First-principles data

Task: estimate the r2SCAN result for Ba2Fe3RuGe4 (C2, no. 5) (remark: the magnetic order is undecided).
Answer: magnetization M 0.00 Bohr magnetons per atom

Q: What does r2SCAN give for La6Gd2O11 (P63/mmc)?
A: The magnetization M is 0.00 Bohr magnetons per atom.

Q: What does r2SCAN+rVV10 give for KLiMg2Si4O10F2 (C2/m, no. 12)?
A: The magnetization M is 0.00 Bohr magnetons per atom.

Task: estimate the r2SCAN result for Mn3GaN (Pm-3m).
Answer: magnetization M 0.69 Bohr magnetons per atom

Q: What does r2SCAN+rVV10 give for Mg5SiP2 (Cc, no. 9)?
A: The magnetization M is 0.00 Bohr magnetons per atom.

Q: What does r2SCAN give for PtAgC (P-3, no. 147)?
A: The magnetization M is 0.00 Bohr magnetons per atom.

Q: What does r2SCAN give for SrAl2O4 (P63)?
A: The magnetization M is 0.00 Bohr magnetons per atom.

Task: estimate the r2SCAN result for Li5N (P6/mmm, no. 191).
Answer: magnetization M 0.00 Bohr magnetons per atom

Q: What does r2SCAN+rVV10 give for Hf2O3Se (C2/m, no. 12)?
A: The magnetization M is 0.00 Bohr magnetons per atom.

Q: What does r2SCAN+rVV10 give for MgAg4Bi2 (P-3)?
A: The magnetization M is 0.00 Bohr magnetons per atom.

Q: What does r2SCAN+rVV10 give for V2O5 (vanadia) (F-43m, no. 216)?
A: The magnetization M is 0.00 Bohr magnetons per atom.

Q: What does r2SCAN give for TiO (titanium(II) oxide) (Pm-3m, no. 221)?
A: The magnetization M is 0.20 Bohr magnetons per atom.

Task: estimate the r2SCAN+rVV10 result for NbCoAs2 (Pnma, no. 62).
Answer: magnetization M 0.04 Bohr magnetons per atom

Q: What does r2SCAN give for SrNi5 (P6/mmm, no. 191)?
A: The magnetization M is 0.43 Bohr magnetons per atom.

Task: estimate the r2SCAN result for CoGaAl (Cmcm, no. 63).
Answer: magnetization M 0.00 Bohr magnetons per atom

Q: What does r2SCAN give for Nb2VMn3 (P6_3/mmc, no. 194)?
A: The magnetization M is 0.00 Bohr magnetons per atom.

Q: What does r2SCAN give for AgZrO3 (P2_1, no. 4)?
A: The magnetization M is 0.00 Bohr magnetons per atom.

Task: estimate the r2SCAN result for TiMoPt2 (P2_1/m, no. 11).
Answer: magnetization M 0.00 Bohr magnetons per atom

Task: estimate the r2SCAN result for Sc2Ni4Cu2Ga5 (Pm-3, no. 200).
Answer: magnetization M 0.00 Bohr magnetons per atom

Q: What does r2SCAN give for SiS2 (silicon(IV) sulfide) (P4_2/nmc, no. 137)?
A: The magnetization M is 0.00 Bohr magnetons per atom.

Q: What does r2SCAN+rVV10 give for VSbS3 (Pnma, no. 62)?
A: The magnetization M is 0.40 Bohr magnetons per atom.

Q: What does r2SCAN give for Mn5SiO12 (Cmmm, no. 65)?
A: The magnetization M is 0.00 Bohr magnetons per atom.

Q: What does r2SCAN give for PtBe (P2_13, no. 198)?
A: The magnetization M is 0.00 Bohr magnetons per atom.

Q: What does r2SCAN give for MgHfZn2 (P3, no. 143) (remark: the magnetic order is undecided)?
A: The magnetization M is 0.00 Bohr magnetons per atom.

Q: What does r2SCAN+rVV10 give for MoNi3P5 (Pmn2_1, no. 31)?
A: The magnetization M is 0.00 Bohr magnetons per atom.

Q: What does r2SCAN give for Sr3TaO5 (Immm, no. 71) (remark: the magnetic order is undecided)?
A: The magnetization M is 0.11 Bohr magnetons per atom.

Q: What does r2SCAN give for LaYIn4 (Imm2, no. 44) (remark: the magnetic order is undecided)?
A: The magnetization M is 0.08 Bohr magnetons per atom.

Q: What does r2SCAN give for Sr2MnOS3 (Cmc2_1, no. 36)?
A: The magnetization M is 0.00 Bohr magnetons per atom.

Task: estimate the r2SCAN result for Ta5Ge (P2_1, no. 4).
Answer: magnetization M 0.00 Bohr magnetons per atom

Q: What does r2SCAN+rVV10 give for Au2O3Se3S (P2_1, no. 4)?
A: The magnetization M is 0.00 Bohr magnetons per atom.

Task: estimate the r2SCAN+rVV10 result for HgAsO3 (P-31m, no. 162).
Answer: magnetization M 0.00 Bohr magnetons per atom

Q: What does r2SCAN+rVV10 give for Y2Co2Se5 (P-1)?
A: The magnetization M is 0.00 Bohr magnetons per atom.